DFT results

## clean Si(100)-p(2×2) with buckled dimers, etch step CH3Cl(g) → CH3 (on 1 Si) + Cl (on 1 Si) (CH3Cl breaking its C-Cl bond), surface unit cell of 1.18 nm²
transition-state theory on rev-vdW-DF2//r2SCAN+rVV10 results
remark: not checked against measurements
log10 of the reaction rate per free site (s⁻¹) from the gas at 1 Torr and 600 °C: 4.6
log10 k_ads→TS (s⁻¹) at 25 °C, adsorbed state as reactant: 10.8
log10 k_ads→TS (s⁻¹) at 250 °C, adsorbed state as reactant: 11.6
log10 k_ads→TS (s⁻¹) at 600 °C, adsorbed state as reactant: 12.1